compound	symmetry	system	functional	remark	result
amorphous In-Ga-Zn oxide (In:Ga:Zn = 1:4:1)	-	O atom (bonded to 2 Ga and 1 Zn; 2.73 Å from the defect) at interstitial H (charge -1; as H on metal; nearest metals Ga at 1.5 Å, Zn at 1.7 Å, Ga at 2.9 Å, Ga at 3.3 Å and Ga at 3.4 Å)	r²SCAN	such values missed their lab check; a learned potential made the glass; usually not the lowest form at this charge	quadrupole coupling C_Q of ¹⁷O 4.91 MHz; field-gradient asymmetry η 0.12
C	Fd-3m	Mo on C's site	HSE06	less sure for a partly filled d or f shell; the host's gap may be too narrow	transition level above valence band (+1/0) 0.76 eV; transition level below conduction band (+1/0) 4.54 eV
zinc-blende SiGe	F-43m, cubic	interstitial B, an ordered alloy, charge -1, atom: B with 3 Si at 2.01 to 2.06 Å and 1 Ge at 2.06 Å, part of the defect	HSE06 ΔSCF on r2SCAN geometries	such values missed their lab check, which had only other elements; one k-point can split like atoms by about 0.3 eV	core-level B 1s binding-energy shift (relative to B on Ge's site at charge -1) -0.66 eV
reaction AlCpI* → AlI* + (Cp)* on Al/Ir-terminated IrAl(110)	-	-	rev-vdW-DF2	DFT didn't follow the whole path	Al-C distance in the transition state (breaking bond) 3.27 Å; magnitude of the transition state's imaginary frequency (rigid slab) 165 cm-1; net Bader charge on the adsorbate in the transition state 0.58 e; zero-point correction to the forward barrier -0.05 eV
B penetration into Mo(110)	-	B coverage 1.8 × 10¹⁴ cm⁻², on-surface → subsurface (to 2.15 Å depth), lowest-energy site for each	BEEF-vdW on rescaled rev-vdW-DF2 geometries	not checked against measurements	overall barrier (without zero-point energy) 1.02 eV
Al(CH2)(CH3)Cl + CH4 abstraction channel of the gas-phase Al(CH3)2Cl + CH3 reaction	-	-	ωB97X-D3(BJ)	-	C-H distance (reacting bond in the first reactant) 1.10 Å; C-H Mayer bond order (reacting bond in the first reactant) 0.93; Hirshfeld charge on the Al in the first reactant 0.58 e; Hirshfeld charge on the C at the reaction site in the first reactant -0.31 e
clean GaAs (110)	-	reaction Bi (adatom) + As (top layer) → Bi (top layer) + As (adatom) (an adatom's exchange into the top layer), 1.35 nm² simulation cell	r2SCAN+rVV10	-	Bader charge of the reacting Bi atom at the transition state 0.01 e; Bader charge of the reacting As atom at the transition state -0.44 e
transition state 2 for aqueous-phase rupture of the Si–N bond by F⁻ in a Si(NH2)3-NHSi(CH3)3 cluster representing SiCN	-	3 further explicit waters, etchant at 1 mol/L, associative path; at this point: H transfer	ωB97M-V/SMD//B3LYP-D4	-	Si-N Wiberg bond order (bond to the leaving group) 0.49; intrinsic atomic orbital charge on the central Si 1.74 e; intrinsic atomic orbital charge on the leaving N -1.03 e